monoclinic TlH8Te2 (C2/m); r2SCAN+rVV10; shortest H–H bond length: 0.75 Å; shortest Te–Te bond length: 2.87 Å; shortest Tl–H distance: 3.03 Å